DFT results

At the HSE06 on r²SCAN geometries level, an O atom (bonded to 2 In and 1 Ga at 1.85 to 2.06 Å) in InGaZnO4 in a low-density amorphous state at 5.53 g/cm³ (undefected host, quenched structure no. 5) (remark: such values missed their lab check; a learned potential made the glass) shows a quadrupole coupling C_Q of ¹⁷O of 4.43 MHz.